Simulation summary

## monoclinic zirconium dioxide, technetium at the zirconium position, charge -3, spin 1, about C1 symmetry, nucleus: Tc with 4 O at 1.98 to 2.13 Å and 2 Zr at 2.71 to 2.75 Å, part of the defect and with the most spin
HSE06 results
remark: transition-metal guests' couplings missed their lab check; this charge is never the stable one; the ground state is unsure; the orbital term is left out, and may be large
principal value of A(⁹⁹Tc) smallest in magnitude: -172 MHz
middle-magnitude principal component of the technetium-99 hyperfine interaction: -360 MHz
⁹⁹Tc hyperfine A-tensor eigenvalue with the largest absolute value: -383 MHz
core spin-polarization term in the contact hyperfine coupling of technetium-99: -81.1 MHz